Computed values

[La(C3H3O4)(H2O)8]²⁺(aq), tricapped trigonal prismatic, singlet, ligand bound by 1 carboxyl O, protonated at carboxyl O; ligand, in any protonation state: malonate by ωB97M-V/SMD//B3LYP-D4 with 12 explicit outer waters => net intrinsic atomic orbital charge of the outer-sphere water molecules 0.40 e
[TiCl(OH)3(H2O)2]⁻(aq), S = 1/2 state in an octahedral environment by ωB97M-V/SMD//B3LYP-D4 with 12 explicit outer waters => net intrinsic atomic orbital charge of the outer-sphere water molecules -0.26 e
aqueous [Sc(C3H2O4)(OH)(H2O)4] complex, pentagonal bipyramidal, singlet, ligand bound by 2 carboxyl O; ligand, in any protonation state: malonate by ωB97M-V/SMD//B3LYP-D4 with 12 explicit outer waters => net intrinsic atomic orbital charge of the outer-sphere water molecules 0.12 e
[Si(C2O4)3]²⁻(aq), octahedral, singlet, ligand bound by 6 carboxyl O; ligand, in any protonation state: oxalate by ωB97M-V/SMD//B3LYP-D4 with 12 explicit outer waters => net intrinsic atomic orbital charge of the outer-sphere water molecules -0.26 e
aqueous [Ce(C2H4NO2)3(H2O)3], tricapped trigonal prismatic, doublet, ligand bound by 3 amine N and 3 carboxyl O; ligand, in any protonation state: glycinate by ωB97M-V/SMD//B3LYP-D4 with 12 explicit outer waters => net intrinsic atomic orbital charge of the outer-sphere water molecules -0.28 e
aqueous [Ba(C6H5O2)(H2O)8]⁺, capped square antiprismatic, singlet, ligand bound by 1 phenolic O, protonated at phenolic O; ligand, in any protonation state: catecholate by ωB97M-V/SMD//B3LYP-D4 with 12 explicit outer waters => net intrinsic atomic orbital charge of the outer-sphere water molecules 0.22 e
[WOF2(OH)2]⁻(aq), trigonal-bipyramidal coordination, one unpaired electron by ωB97M-V/SMD//B3LYP-D4 with 12 explicit outer waters => net intrinsic atomic orbital charge of the outer-sphere water molecules -0.20 e
aqueous [Zr(C6H4NO2)(OH)3(H2O)] complex, octahedral, singlet, ligand bound by 1 carboxyl O and 1 ring N; ligand, in any protonation state: picolinate by ωB97M-V/SMD//B3LYP-D4 with 12 explicit outer waters => net intrinsic atomic orbital charge of the outer-sphere water molecules 0.00 e